Computed values

| formula | space group | case | theory | result | expt. |
|---|---|---|---|---|---|
| monoclinic PtCo3Te8 | C2/m | - | r2SCAN+rVV10 | absorptive part of the interband relative permittivity at 3 eV 12; absorptive part of the interband relative permittivity at 5 eV 7.2 | - |
| hexagonal PtMn3Nb2 | P6_3/mmc | - | r2SCAN meta-GGA | density of states at the Fermi level with spin-orbit coupling 0.69 per eV per atom; cohesion energy calculated with SO coupling 4.89 eV atom⁻¹ | - |
| Pd7SnAs2 | I4/mmm | - | r2SCAN meta-GGA | absorptive part of the interband relative permittivity at 0.5 eV 42; absorptive part of the interband relative permittivity at 0.75 eV 39; absorptive part of the interband relative permittivity at 1 eV 61; absorptive part of the interband relative permittivity at 1.25 eV 28; absorptive part of the interband relative permittivity at 1.5 eV 28; absorptive part of the interband relative permittivity at 2 eV 16 | - |
| hexagonal GaAg2Y | P6_3/mmc | - | r2SCAN meta-GGA | hyperbolic bandwidth 0.00 eV; mean imaginary dielectric constant ε₂ due to interband transitions at wavelengths of 800 to 2500 nm 26 | - |
| Co3Al2Si3O12 | Ia-3d | - | r2SCAN+U | ⟨μ_spin(Co)⟩ including induced moments 3 Bohr magnetons | - |
| trigonal HoDyGeCl2 | P3m1 | - | r2SCAN+rVV10 | electron effective mass for density of states calculations 0.98 m0; conduction band effective density of states N_c at 300 K 2.4e+19 cm^-3; gap to the next-higher conduction band 2.45 eV; m_h 0.96 m0; effective hole mass for density of states calculations 2.3 m0; N_V (300 K) 8.7e+19 cm^-3 | - |
| cubic PtNiScY | F-43m | - | r2SCAN meta-GGA | density of states at the Fermi level with spin-orbit coupling 0.60 per eV per atom; cohesion energy calculated with SO coupling 5.25 eV atom⁻¹ | - |
| hexagonal Laves phase Ru2Yb | - | - | r2SCAN meta-GGA | mean Bader effective charge Q_B of Yb 1.39 e; mean Bader effective charge Q_B of Ru -0.70 e | - |
| hexagonal hafnium metal | P6_3/mmc | - | r2SCAN meta-GGA | density of states at the Fermi level with spin-orbit coupling 1.04 per eV per atom; cohesion energy calculated with SO coupling 5.97 eV atom⁻¹ | Hf (α, A3, P63/mmc): cohesive energy = 148 kcal/mol (heat of sublimation at 298 K) |
| orthorhombic SrTeSe2 | Pmn2_1 | - | r2SCAN+rVV10 | computed smallest direct band-gap energy E_g,dir 1.26 eV; computed energy gap including spin-orbit interaction 0.85 eV | - |
| monoclinic RhK2F8 | C2/m | - | r2SCAN meta-GGA | volume per atom 17.7 Å^3/atom | - |
| orthorhombic C10H10AuCl5N2 | Ibam | - | r2SCAN+rVV10 | N 2p electron count per atom (filled states) 3.4; DOS-weighted average of E − E_VBM over occupied N 2p states -6.54 eV; H 1s electron count per atom (filled states) 0.6; DOS-weighted average of E − E_VBM over occupied H 1s states -6.08 eV; Au 5d electron count per atom (filled states) 9.0; DOS-weighted average of E − E_VBM over occupied Au 5d states -3.59 eV | - |
| SrYIn6 | P4/mmm | - | r2SCAN meta-GGA | bulk modulus 47 GPa | - |
| triclinic Mn2BaAsN2 | P-1 | - | r2SCAN meta-GGA | magnetic moment per atom 0.00 μB per atom | - |
| trigonal ordered K0.5Na2.5Bi | P3m1 | - | r2SCAN+rVV10 | electron effective mass for density of states calculations 0.057 m0; conduction band effective density of states N_c at 300 K 3.4e+17 cm^-3; gap to the next-higher conduction band 1.73 eV; m_h 1.5 m0; effective hole mass for density of states calculations 3.9 m0; N_V (300 K) 1.9e+20 cm^-3 | - |
| tetragonal Ga6RhLa | P4/mmm | - | r2SCAN meta-GGA | first-neighbor distance r(Ga–Ga) 2.43 Å; d_NN(Rh–Ga) 2.54 Å; d_NN(La–Ga) 3.28 Å | - |
| orthorhombic VCdO3Cl | Pnma | - | r2SCAN meta-GGA | zz component of the Cd electric-field-gradient tensor in its principal axis system -2.22 ×10²¹ V/m²; η of the EFG at Cd 0.79; zz component of the V electric-field-gradient tensor in its principal axis system 2.92 ×10²¹ V/m²; η of the EFG at V 0.49; magnitude of the V quadrupole coupling constant 3.68 MHz; highest zero-field quadrupole resonance frequency of the V nuclei 0.768 MHz | - |
| Cs2Li2PuS4 | C2/m | - | r2SCAN+rVV10 | d_NN(Li–S) 2.41 Å; d_NN(Pu–S) 2.69 Å; d_NN(Cs–S) 3.52 Å | - |
| tetragonal Hf3Ge2 | P4/mbm | - | r2SCAN meta-GGA | volume per atom 18.8 Å^3/atom | - |
| orthorhombic ZnFeSc | Imma | - | r2SCAN meta-GGA | Sc 3d electron count per atom (filled states) 2.0; centroid of the occupied Sc 3d PDOS (E_F = 0) -1.55 eV; Fe 3d electron count per atom (filled states) 6.8; centroid of the occupied Fe 3d PDOS (E_F = 0) -2.29 eV; Zn 3d electron count per atom (filled states) 9.9; centroid of the occupied Zn 3d PDOS (E_F = 0) -7.28 eV | - |
| orthorhombic Cs3OCl | Pnma | - | r2SCAN+rVV10 | E_f -1.67 eV atom⁻¹ | - |
| monoclinic CoY3Te | P2_1/m | - | r2SCAN+rVV10 | magnetic moment per atom 0.00 μB per atom | - |
| orthorhombic IrZrGe | Pnma | - | r2SCAN meta-GGA | Zr 4d contribution to N(E_F) in states per eV per Zr atom 0.85; Ir 5d contribution to N(E_F) in states per eV per Ir atom 0.58; Ge 4s contribution to N(E_F) in states per eV per Ge atom 0.014; Ge 4p contribution to N(E_F) in states per eV per Ge atom 0.21 | - |
| monoclinic Sc6GeSe3S2 | C2/m | - | r2SCAN meta-GGA | small-sphere absorption in water over the 400–700 nm range 20 μm²/μm³; small-sphere absorption in water over the 700–1350 nm range 17 μm²/μm³ | - |
| rhombohedral rubidium magnesium hydride | R-3m | - | r2SCAN meta-GGA | computed E_g 3.43 eV | - |
| Sr12RhPd6 | R-3 | - | r2SCAN meta-GGA | E_f -0.38 eV atom⁻¹ | - |
| monoclinic K3Zr(SO4)F5·H2O | P2_1/c | - | r2SCAN meta-GGA | K 3p electron count per atom (filled states) 6.0; DOS-weighted average of E − E_VBM over occupied K 3p states -10.40 eV; Zr 4d electron count per atom (filled states) 1.6; DOS-weighted average of E − E_VBM over occupied Zr 4d states -3.51 eV; H 1s electron count per atom (filled states) 0.4; DOS-weighted average of E − E_VBM over occupied H 1s states -6.10 eV | - |
| tetragonal Ir9CoFe2 | P4/mmm | - | r2SCAN meta-GGA | largest magnetic moment from the spin density integrated over an atomic sphere 3.24 Bohr magnetons | - |
| orthorhombic Ga5IrSc6 | Cmmm | - | r2SCAN meta-GGA | ε′(633 nm) -1.0; imaginary dielectric function ε_2(633 nm) 23 | - |
| monoclinic Pt3Co2La8 | C2/m | - | r2SCAN meta-GGA | ρλ figure of merit along the worst transport axis 31.5 ×10⁻¹⁶ Ω m² | - |
| tetragonal AlGaBaSe4 | P4/nbm | - | r2SCAN+rVV10 | avg. Bader vol. (Ba) 27.9 Å3; avg. Bader vol. (Ga) 13.9 Å3; avg. Bader vol. (Al) 6.0 Å3; avg. Bader vol. (Se) 37.1 Å3 | - |
| cubic GdKRb2Cl6 | Fm-3m | recoil-free γ-ray resonance absorption by gadolinium-155 | r2SCAN+rVV10 | Gd IS (vs. SmPd3 source) 0.49 mm/s; Gd quadrupole coupling constant 0.00 mm/s | - |